First-principles data

According to DFT-PBEsol, magnesium- and hafnium-codoped wurtzite AlN, with 8.33% and 8.33% of cation sites occupied, respectively (single-domain (0001) epitaxial film, +3% biaxial strain, alloy modeled by one Al40Mg4Hf4N48 SQS) (remark: not checked against measurements) has an elastic constant C11 of 294 GPa, an elastic constant C12 of 107 GPa, an elastic constant C13 of 114 GPa, an elastic constant C33 of 188 GPa and an elastic constant C44 of 115 GPa.